Simulation summary

RPBE//rev-vdW-DF2 gives Mo(CH₂CHCH₂)* → Mo(CH₂CHCH)* + H* on Mo(110) an activation barrier from the adsorbed reactant of 0.86 eV.

RPBE//rev-vdW-DF2 gives splitting of Ru(CH₃)Cl₃* into co-products RuCl₃* and CH₃* on the (0001) face of ruthenium (remark: further bonds break past the saddle) an activation barrier from the adsorbed reactant of 0.55 eV.

r2SCAN+rVV10//rev-vdW-DF2 gives CHCHCHCHCHCHO* → CHCHCHCHCHCO* + H* on Rh(111) (remark: the same calculation in rev-vdW-DF2 missed its lab check; the slab's lower magnetic state isn't used) an activation barrier from the adsorbed reactant of 0.45 eV.

rev-vdW-DF2 predicts that the reaction CH2CCH* → CH2C* + CH* on Al-terminated θ-CuAl2(001) (remark: this method missed its lab check) has an activation barrier from the adsorbed reactant of 1.81 eV.

r2SCAN+rVV10//rev-vdW-DF2 gives the surface reaction EtCpH(ads) → EtCp(ads) + H(ads) on Ir(111) (EtCpH: 1-ethylcyclopentadiene) (remark: the same calculation in rev-vdW-DF2 missed its lab check) an activation barrier from the adsorbed reactant of 0.60 eV and an energy of the transition state relative to the gas-phase reactant of -2.40 eV.

RPBE//rev-vdW-DF2 predicts that the reaction Ir(Me-amd)(CO)2* → Ir(CH3NC(CH2)NCH3)(CO)2* + H* on Si-terminated IrSi(011) (axes b < a < c) (Me-amd: N,N'-dimethylacetamidinate) has an activation barrier from the adsorbed reactant of 1.37 eV and an energy of the transition state relative to the gas-phase reactant of -0.06 eV.

r2SCAN+rVV10//rev-vdW-DF2 gives Br loss from SiHBr* to give SiH* and Br* on Si-terminated C49-TiSi₂(021) (a axis shortest, b axis longest) (remark: the same calculation in rev-vdW-DF2 missed its lab check) an activation barrier from the adsorbed reactant of 0.25 eV.